amorphous InGaZnO4 of low density (5.53 g/cm³), In atom (neighbours O at 2.13, 2.13, 2.17, 2.19, 2.24 and 2.25 Å; nearest metal Ga at 3.10 Å; 5.23 Å from the defect) at an O vacancy (charge +1; the missing O was bonded to 1 In, 1 Ga and 1 Zn; nearest metals In at 2.3 Å, Zn at 2.3 Å, Ga at 2.6 Å, Zn at 3.2 Å and Zn at 3.4 Å) by HSE06 on r2SCAN geometries (remark: a learned potential made the glass; it may ionize in a larger cell) → net s spin on the atom (in its PAW sphere) 0.003 electrons, net p spin on the atom (in its PAW sphere) 0.000 electrons, net d spin on the atom (in its PAW sphere) 0.000 electrons